Simulation summary

CaGeO3 (R-3), (11-20) surface, 7.7 Å film | r2SCAN | avg. NN distance r_NN 1.925 Å | slab thickness d between the centres of the outermost atoms 7.186 Å | shortest interatomic distance 1.750 Å